First-principles data

Within RPBE on rescaled r²SCAN geometries, the V_Ta–N complex in Ta₂C (space group P3̄m1) (N environment: 5 Ta + 1 C, off-lattice host C) (remark: not checked against measurements) is found to have a binding energy of interstitial nitrogen to the vacancy excluding ZPE (positive for attraction) of 1.25 eV and a vacancy trap binding energy for the nitrogen interstitial (attraction positive, r2SCAN ZPVE included) of 1.25 eV.

Ir(hfac)(CO)2 adsorbed on Ir(111) precovered with 5.0 O per nm² (1.61 nm² cell, hfac: hexafluoroacetylacetonate) was studied in rev-vdW-DF2, where its nearest-neighbor distance from adsorbate Ir to surface Ir equals 2.59 Å, its shortest interfacial C–Ir bond, adsorbate C to surface Ir equals 1.97 Å, its length of the longest Ir-C bond within the adsorbed species equals 2.06 Å, its length of the longest C-O bond within the adsorbed species equals 1.28 Å, its intra-adsorbate Ir–O bond length equals 2.05 Å and its longest C-C bond length in the adsorbate equals 1.55 Å.

an interstitial of Co within the atomic layer of free-standing single-layer InSe was studied in r²SCAN+rVV10 (remark: not checked against measurements), where its binding energy of the free neutral atom to the sheet (positive if bound) equals 3.05 eV.

Interstitial oxygen complexed with silicon incorporated on the hafnium sublattice in ferroelectric orthorhombic HfO₂ (charge -2, at a 3-fold site of O, C1 symmetry, local vibrational mode: the 2nd highest of 3 found about its light atoms, mostly of atoms other than the defect's Si and O) was studied in r²SCAN (remark: its lab check passed, but had no case like this; may lie within the host's longitudinal optical band), where its harmonic wavenumber ν̃ equals 833 cm⁻¹, its ω_harm (defect ²⁸Si → ³⁰Si) equals 832 cm⁻¹ and its harmonic vibrational frequency with ¹⁸O substituted for ¹⁶O at the defect O atom equals 830 cm⁻¹.

Within HSE06-D3(BJ)//r²SCAN+rVV10, the etch step (*GeI)(*Si)2SiI → (*Si)2SiI2 + *Ge (I moving from its neighbour; once the site has reacted with 1 I2) on bare Si₀.₅Ge₀.₅(100) with buckled dimers (p(2×2)) (cell area 1.22 nm²) (remark: its k-points omit Γ, so the gap may be too wide; one random arrangement of the alloy) is found to have a computed E_gap (thin slab, incl. surface states, before reaction) of 1.06 eV, a slab HOMO energy vs. vacuum before the reaction step of -5.72 eV and a vacuum-aligned LUMO level of the starting slab of -4.66 eV.

An O atom (bonded to 2 Ga and 2 Zn at 1.88 to 2.29 Å) in amorphous oxide of Ga and Zn in the atomic ratio 1:5 (no defects, quench #6) was studied in HSE06 on r²SCAN geometries (remark: such values missed their lab check; a learned potential made the glass), where its ¹⁷O quadrupole coupling constant (C_Q) equals 3.18 MHz.

the loss of one F atom from adsorbed SiClF to the Co/Si-terminated CoSi₂(110) surface, leaving SiCl* and F* was studied in rev-vdW-DF2, where its F-Si bond length in the transition state (breaking bond) equals 1.96 Å, its TS imaginary mode frequency with a frozen slab (absolute value) equals 139 cm⁻¹, its q_Bader(ads) at the TS equals -0.47 e and its ZPE correction to the forward barrier equals -0.04 eV.

SiH₃CH₃/Si-terminated NbSi₂(101̄2) with an Br precoverage of 6.5 nm⁻² (supercell area of 1.53 nm²) was studied in rev-vdW-DF2 (remark: the surface itself rearranges; an adsorbed state may be short-lived), where its net atoms-in-molecules (AIM) charge of the adsorbate equals -0.01 e, its adsorption-induced work function change equals 0.01 eV and its highest adsorbate normal-mode frequency (harmonic approximation) equals 3024 cm⁻¹.

Within PBEsol, F diffusion along the Σ11 (113)[1-10] symmetric tilt grain boundary in bcc W (remark: the same calculation in r2SCAN missed its lab check) is found to have an E_m of interstitial F along [11̄0] of 0.67 eV and an E_m of interstitial F along [332̄] of 3.36 eV.

Within PBEsol, diffusion of Zr along the (112̄1)[11̄00] symmetric tilt GB in hcp Ru (remark: the same calculation in r2SCAN missed its lab check) is found to have a migration energy of the Zr–vacancy pair on Ru sites along [11̄00] of 2.05 eV and a migration energy of the Zr–vacancy pair on Ru sites along [112̄6̄] of 2.05 eV.

The reaction Zr(DME)* + 4 F* → Zr vacancy + ZrF4(DME)(g) (DME = 1,2-dimethoxyethane) at a top Zr atom (originally bonded to 6 F; already out on the surface, 6.4 Å from its lattice site) on ZrO₂(1̄11) (monoclinic, fluorinated surface, 18.0 F/nm²) (on a reconstructed surface, cell area 1.33 nm²) was studied in RPBE//r²SCAN+rVV10 (remark: not checked against measurements; includes a rearrangement of the surface; the surface has many rebuilt forms, and lower ones may exist; the surface is metastable, as it has a lower form), where its E_des(etch product) equals 0.27 eV.

Within r²SCAN+rVV10, the band of the antisymmetric deformation of CH3 bonded to N (mixed with the umbrella of CH3 bonded to N; 12 modes per cell) at the reacting site after the step B-O-H* + Hf(NMe2)4 → B-O-Hf(NMe2)3* + HNMe2 (earlier: BCl3 binds at O-H and loses Cl as HCl, then H2O replaces the grafted group's Cl with OH, releasing HCl (twice)) on (101)-oriented alpha-cristobalite SiO₂ with 4.9 Q3 Si-OH surface sites per nm² (1.6 nm² surface cell) (remark: such values missed their lab check in r2SCAN+rVV10; the product may have lower forms) is found to have an intensity-weighted ⟨ν̃_harm⟩ of 1482 cm⁻¹ and a harmonic freq. (deuterated, H → D) of 1064 cm⁻¹.

NaCl-type AlN with 4.17% Zn and 4.17% Sn substitution on the cation sublattice (zero pressure, one Al₄₄Zn₂Sn₂N₄₈ SQS) was studied in r²SCAN+rVV10, where its average volume per cation equals 16.93 Å^3.

Within r²SCAN, Si at the Σ19 (331)[1-10] symmetric tilt grain boundary in fcc Al (one solute atom per 0.87 nm²) (remark: not checked against measurements) is found to have an E_seg^FS (substitutional site in bulk Al → as-cleaved surface site, negative = bound) of -0.28 eV.

A Cl atom (in Cl3Ti; bonded to Ti, and to Ti of the surface) of the adsorbed product of the step O-H* + TiCl4 → O-TiCl3* + HCl on hydroxylated anatase TiO₂(001) surface (4.7 terminal OH/nm²) (areal coverage of 0.78 per square nanometer) was studied in PBEsol ΔSCF on r²SCAN+rVV10 geometries (remark: not checked against measurements; the real surface's full reconstruction is left out; the product may have lower forms), where its Cl 2p3/2 BE shift (reference: Cl attached to Ti in TiCl₄ vapor) equals -2.08 eV.

the Si-O bond-breaking step in wet etching of Hf silicate by aqueous H₃PO₄ (cluster model Si(OH)₃-OHf(OH)₃) (plus 3 explicit H2O, etchant conc. 1 M, proceeding associatively) was studied in ωB97M-V/C-PCM//B3LYP-D4 (remark: this method missed its lab check; includes the metal's uptake of water; the metal may hold too few waters; forms with a further bridge, which can be much lower, were left out), where its reactant-complex free energy at 25 °C, referenced to the free reactants equals -96.4 kJ mol⁻¹, its ΔG_TS1 referenced to the separate reactants (Si–O bond making and H transfer, T = 25 °C) equals -48.7 kJ mol⁻¹, its G_rel of the 1st intermediate (adduct, T = 25 °C, referenced to separated reactants) equals -44.7 kJ mol⁻¹, its TS2 free energy referenced to the free reactants (H-transfer step, T = 25 °C) equals -25.3 kJ mol⁻¹, its Gibbs energy ΔG of the 2nd intermediate (addition complex) relative to the infinitely separated reactants at 25 °C equals -23.3 kJ mol⁻¹ and its Gibbs energy of the third reaction intermediate (adduct) minus the summed Gibbs energies of the individual reactants at 25 °C equals -33.5 kJ mol⁻¹.

Within HSE06 (relaxed in HSE06), F_O in amorphous In-Ga oxide (In:Ga = 1:5) (on a threefold-coordinated O site with Ga neighbors at 1.84, 1.84 and 1.92 Å in the pristine host) (remark: a learned potential made the glass; not checked against measurements; one site in one model; one of its charges may have a lower form; it settled at another place or with other bonds; includes a lasting rearrangement of the glass) is found to have a charge-state transition level (-/+) under the CBM of -0.52 eV.

Within r²SCAN on HSE06 geometries, yttrium incorporated on the aluminum sublattice complexed with carbon incorporated on the aluminum sublattice in α-Al₂O₃ (charge 0, spin 1/2, about C1 symmetry, nucleus: C with 3 O at 1.38 to 1.39 Å, part of the defect and with the most spin) is found to have a Voronoi spin population of the atom of 0.671 electrons.

Technetium incorporated on the zinc sublattice in wurtzite ZnO (net magnetization 3 μB (q = +2), 4 μB (q = +1), metastable geometry for q = +2) was studied in r²SCAN + one-dimensional multiphonon theory with HSE06 coupling (remark: from an extrapolated curve; such values missed their lab check badly, and real capture can be far faster), where its direct multiphonon-emission cross section for conduction-band electron capture at room temperature, q = +2 equals 2e-16 cm².

Within HSE06 on r²SCAN geometries, an O atom (of a hydroxyl; neighbours Zn at 1.96 Å (which has 4 O), Zn at 2.06 Å (4 O), In at 2.22 Å (6 O); H at 0.984 Å; 0.98 Å from the defect) at interstitial H (charge +1; as a hydroxyl; nearest metals Zn at 2.4 Å, Zn at 2.4 Å, In at 2.7 Å, In at 2.9 Å and Ga at 3.0 Å) in amorphous multicomponent oxide with In, Ga and Zn cations in a mole ratio of 3:1:1 (remark: such values missed their lab check; a learned potential made the glass) is found to have a ¹⁷O quadrupole coupling constant (C_Q) of -4.91 MHz and an asymmetry parameter η of the electric field gradient tensor of 0.41.

Scandium incorporated on the gallium sublattice complexed with iron incorporated on the gallium sublattice in wurtzite GaN (charge +1, spin 2, about C1 symmetry, nucleus: Ga with 4 N at 1.93 to 2.01 Å, 3.15 Å from the atom with the most spin) was studied in DD-PBE0 on HSE06 geometries, where its ⁶⁹Ga quadrupolar coupling constant C_Q equals 22.6 MHz and its Voronoi spin population of the atom equals 0.006 electrons.

Within binary-encounter-Bethe (BEB) theory on G0W0 levels//ωB97X-D3(BJ), gaseous FeI(CO)4 (name: tetracarbonyliodoiron) (remark: not checked against measurements) is found to have a total ionisation cross section σ_ion for 70 eV electrons of 19.9 Å², a total ionisation cross section σ_ion for 100 eV electrons of 20.1 Å², a total ionisation cross section σ_ion for 200 eV electrons of 17.1 Å², a total ionisation cross section σ_ion for 500 eV electrons of 10.7 Å² and a total ionisation cross section σ_ion for 1000 eV electrons of 6.68 Å².

Vacancy-mediated bismuth diffusion in WSi₂ (space group I4/mmm) (Si-substitutional, in a pair with V_Si, rich limits at Δμ_i = 0 or zero vacancy formation energy, whichever is reached first, without other compounds) was studied in optB86b-vdW on r²SCAN geometries (remark: the same calculation in r2SCAN missed its lab check; may not be converged with the cell's size; diffusion in real samples may be far faster), where its diffusion activation energy at the equilibrium vacancy concentration under W-rich conditions equals 1.33 eV and its diffusion activation energy at the equilibrium vacancy concentration under Si-rich conditions equals 1.79 eV.

one Xe atom on free-standing graphene with a six-atom hole (one ring) (at the transition state for passing through) was studied in r²SCAN+rVV10 (remark: within the noise), where its largest harmonic wavenumber from the guest-only partial Hessian (sheet frozen) equals 82 cm⁻¹, its guest harmonic frequency ω (mode 2 in descending order, sheet held rigid) equals 81 cm⁻¹ and its imaginary wavenumber along the reaction path (frozen sheet) equals 33 cm⁻¹.

Within LAK with a full core hole on r²SCAN geometries, an O atom (neighbours Ga at 1.83 Å (which has 4 O), Ga at 1.86 Å (4 O), Ga at 1.89 Å (4 O)) in amorphous oxide of Ga and Zn in the atomic ratio 2:1 (defect-free, melt-quenched sample 2, broadened by 1 eV, energy scale aligned to the experimental peak of ZnO) (remark: such values missed their lab check; a learned potential made the glass) is found to have an O K-edge XANES onset energy at σ = 0.25 Mb of 533.23 eV, an O K-edge absorption centroid position in the 528–548 eV window of 538.97 eV and an oxygen K-shell absorption peak energy E_p (only peak) of 537.2 eV.

aqueous W-O scission with HF as the etching species (WO₂(OH)-OWO₂OH cluster for WO₃) (1 M etchant, 2 more waters treated explicitly, bond from the metal to the incoming group forms first) was studied in ωB97M-V/SMD//B3LYP-D4 (remark: this method missed its lab check; includes the metal's uptake of water; the metal may hold too few waters; forms with a further bridge, which can be much lower, were left out), where its ΔE_elec of the reactant complex vs. separated reactants equals -79.3 kJ mol⁻¹, its E_elec rel. to isolated reactants (TS1, W-F formation/H transfer) equals -69.9 kJ mol⁻¹, its first-intermediate electronic energy (after the metal binds a new group other than water, before bond cleavage) referenced to the reactants at infinite separation equals -115.9 kJ mol⁻¹, its ΔE_elec of transition state TS2 (2-fold H transfer) vs. separated reactants equals -61.1 kJ mol⁻¹, its electronic energy of the second reaction intermediate referenced to the free reactants (before bond cleavage, metal bearing a new non-water ligand) equals -106.0 kJ mol⁻¹ and its electronic energy of the exit-channel complex relative to the separated-reactant asymptote equals -93.4 kJ mol⁻¹.

Boron diffusing interstitially in Ni₂Si (space group Pnma) (highest saddle point on the [010] migration path, B adjacent to 4 Ni and 2 Si) was studied in r²SCAN (remark: rough, from a coarse k-mesh), where its relaxation volume equals 10.7 Å^3.

An H on metal at an O vacancy holding one H (charge +1) in glassy In₂O₃ was studied in LAK on r²SCAN geometries (remark: such values missed their lab check, which had only other elements; a learned potential made the glass; some sites include a lasting rearrangement of the glass), where its ²H C_Q magnitude (mean of 21 sites) equals 0.049 MHz, its minimum magnitude of the ²H quadrupolar coupling constant C_Q over 21 sites equals 0.027 MHz, its maximum magnitude of the ²H quadrupolar coupling constant C_Q over 21 sites equals 0.068 MHz, its variability (1 SD) in the magnitude of the ²H QCC (C_Q) across 21 sites equals 0.012 MHz, its site-averaged ²H quadrupolar coupling magnitude abs(C_Q) over 15 sites bonded to 2 In equals 0.050 MHz and its site-averaged ²H quadrupolar coupling magnitude abs(C_Q) over 5 sites bonded to 3 In equals 0.045 MHz.

Within r²SCAN, HfO₂ (polar orthorhombic, No. 29) doped with Sr and Ta on 3.12% and 6.25% of the cation sites respectively (zero external stress, one special quasi-random Hf₂₉Ta₂SrO₆₄ cell, domain-wall-free switching with interchange of the spacer and polar layers) (remark: not checked against measurements; another path to the same state is lower) is found to have a ΔE_sw (switching barrier) of 51.4 meV per formula unit.

Within LAK ΔSCF on r²SCAN geometries, a Hf atom (bonded to 6 O at 2.01 to 2.74 Å and 1 W at 3.22 Å; 2.0 Å from the defect's centre; 2.6 Å into the monoclinic HfO2(010) from the electrode's outer plane) at an O vacancy (1.9 Å into the monoclinic HfO2(010) from the electrode's outer plane) in a stack of m-HfO₂(010) between two W(110) contacts (5.6 extra O/nm²) (remark: atoms' shifts narrowly missed their lab check; one small model of the interface; a final state screened by an electron from the metal, up to 1 eV under the poorly screened one; the oxide's binding energies are probably too high) is found to have a ΔE_B(Hf 4f) relative to HfF₄ vapor (solid referred to the Fermi level, vapor to the vacuum level) of -9.16 eV.

Pca2₁ HfO₂ with 6.25% Sr on cation sites, compensated by vacancies on 3.12% of O sites (ε_xx = ε_yy = -2% referred to the polar phase's (111) plane, this phase's own lowest-energy orientation, one SQS realization, Hf₃₀Sr₂O₆₂) was studied in LDA (remark: not checked against measurements), where its shortest axis of the pseudocubic unit cell equals 4.955 Å, its intermediate-length cell edge in the pseudocubic setting equals 5.027 Å and its maximum pseudocubic lattice parameter equals 5.169 Å.

Within HSE06, an O atom (bonded to 2 Si at 1.57 to 1.76 Å with an angle of 133°; 2.3 Å from the defect's centre; 5.0 Å into the amorphous SiO2 from the interface) at interstitial H (charge -1; 4.7 Å into the amorphous SiO2 from the interface) in a stack of monoclinic HfO2(001) on amorphous SiO2 (remark: one small model of the interface) is found to have an IAO partial charge on O in the ground state of -0.96 e.